Task: estimate the PBEsol result for a (100)-oriented surface of CaYZn4 in Immm (slab thickness = 8.8 Å).
Answer: density of states within about 0.2 eV of the Fermi level 0.856 states/eV per atom

Q: What does HISS give for a (100)-oriented surface of YTi2Al4 in I4/mmm (slab thickness = 3.4 Å)?
A: The density of states within about 0.2 eV of the Fermi level is 0.672 states/eV per atom.

Q: What does r²SCAN+rVV10 give for NaRhF6 in Fm-3m?
A: The density of states within about 0.2 eV of the Fermi level is 0.932 states/eV per atom, the spin polarisation near the Fermi level is -100 % and the largest spin moment on one atom is 1.088 μB.

Task: estimate the r²SCAN+SOC result for a (010)-oriented surface of Sc5As4Se in Immm (slab thickness = 10.8 Å).
Answer: density of states within about 0.2 eV of the Fermi level 0.235 states/eV per atom

Task: estimate the r²SCAN result for a (100)-oriented surface of HfTaN in P4/nmm (slab thickness = 4.9 Å).
Answer: density of states within about 0.2 eV of the Fermi level 0.642 states/eV per atom

Q: What does r²SCAN+rVV10 give for a (110)-oriented surface of Ta8Co in I4/mmm (slab thickness = 13.5 Å)?
A: The density of states within about 0.2 eV of the Fermi level is 0.901 states/eV per atom.

Q: What does PBEsol give for BaPd2InGe in P4/nmm?
A: The density of states within about 0.2 eV of the Fermi level is 0.622 states/eV per atom.

Q: What does r²SCAN give for a (10-10)-oriented surface of NbMoSi in P-62m (slab thickness = 6.0 Å)?
A: The density of states within about 0.2 eV of the Fermi level is 0.640 states/eV per atom.